Computed values

Calculations on a single Zr-for-Ru substitution in the uppermost atomic plane of Ru(10-10) with RPBE on rescaled rev-vdW-DF2 geometries (remark: the same calculation in rev-vdW-DF2 missed its lab check on pure metals) yield a substitutional energy of Zr at the Ru site (μ_Zr and μ_Ru from the pure solids) of -1.67 eV and an energy of segregation from the corresponding site 4.6 Å deep to this site (negative if favorable) of -1.28 eV.

Calculations on the reaction SnH2* → SnH* + H* (decomposition of an adsorbed fragment; the group's H moves to a surface Ge atom that is bonded to its site) bridging neighbouring atoms of two dimers in one row (Ge and Ge) on otherwise adsorbate-free Ge(001)-(2×1) (cell cross-section 2.56 nm² parallel to the surface) with rev-vdW-DF2//r²SCAN+rVV10 (remark: r2SCAN+rVV10 missed its lab check on barriers; a state with two lone dangling bonds may have a lower, spin-polarized form; the surface rearranged as it relaxed) yield an E_act of 0.56 eV and a reverse reaction barrier of 1.37 eV.

Calculations on gaseous Pt(OH)(dmap) (name: (1-dimethylamino-2-propoxo)(hydroxo)platinum) with binary-encounter-Bethe (BEB) theory on G0W0 levels//ωB97X-D3(BJ) (remark: not checked against measurements) yield a peak electron-impact total ionization cross section (TICS) of 28.6 Å² and an energy of the electron-impact ionisation cross-section maximum of 76 eV.

Calculations on the reaction AsH2C(CH3)3(g) → AsHC(CH3)3* + H* (dissociative adsorption; AsHC(CH3)3 goes to the In atom and H to the P atom) at two bonded surface atoms (bare In and bare P) on (2×2) reconstruction of clean InP(111)A (cell cross-section 1.80 nm² parallel to the surface) with ωB97M-V//r²SCAN+rVV10 (remark: r2SCAN+rVV10 missed its lab check on barriers) yield an activation energy from the adsorbed state of 1.27 eV, a ΔE‡ measured from the infinitely separated reactants of 0.52 eV and a reverse reaction barrier of 1.51 eV.

With r²SCAN ΔSCF on r²SCAN+rVV10 geometries, we obtain for a C atom (in a molecule with no bond to the surface; bonded to N and 2 C; C-N 1.37 Å, C-C 1.40 to 1.41 Å) of intact adsorbed benzotriazole on (0001) surface of β-Si3N4 with NH2 and NH coverages of 6.0 and 6.0 nm⁻² (coverage = 0.67/nm2) (remark: its lab check passed, but had no case like this) a C 1s core ionization energy (relative to the vacuum level of the surface with no adsorbate, calibrated using one experimental peak) of 289.60 eV.

Calculations on ZrO2:(Sc,W) in the polar Pca2₁ phase, on 6.25% and 3.12% of cation sites respectively (zero external stress, one Zr29Sc2WO64 SQS supercell, one domain, index 1 for the long axis and 3 for the polar axis, pointing along P relative to fluorite) with r2SCAN meta-GGA (remark: not checked against measurements) yield a piezoelectric constant e33 of -1.71 C m⁻², a piezoelectric constant e31 of -2.51 C m⁻², a piezoelectric constant e32 of -2.09 C m⁻², a piezoelectric constant e15 of -0.38 C m⁻² and a piezoelectric constant e24 of 0.69 C m⁻².

With r²SCAN+rVV10, we obtain for a loss peak (mostly the O-H stretch of hydrogen-bonded OH bonded to Si) in the infrared difference spectrum (after less before, reacting groups only, field normal to the surface, 20 cm-1 line width) of the step O-H* + MoO2Cl2 → O-MoO2Cl* + HCl on OH/4H-SiC(0001) (1 ML, Si on-top sites) (cell covering 1.0 square nanometres) (remark: an idealized termination; the product may have lower forms) a harmonic frequency ω of 3640 cm⁻¹.

Calculations on the transfer of one chlorine atom from SiH2Cl2* to the surface, leaving SiH2Cl*, on NiSi(111) (Ni/Si-terminated, 8.6 preadsorbed CO/nm²) (1.16 nm² of surface per periodic cell) with r²SCAN+rVV10//rev-vdW-DF2 (remark: the same calculation in rev-vdW-DF2 missed its lab check on clean surfaces' barriers; the surface itself rearranges; the layer rearranges into a higher form than its reference, and a lower one may exist; the barrier may be too high, as the path starts above the reactants' lowest state) yield a reverse activation barrier from the separately adsorbed products of 3.20 eV.